{"compound": "FeCo₃Ni₈", "space_group": "P3̄1m", "system": "(101̄0)-oriented surface, 7.4 Å film", "method": "HSEsol", "remark": "doubtful: the cells may be in different spin or electronic states, so their differences needn't come from the stated change", "magnetic moment [μB per atom]": 1.34}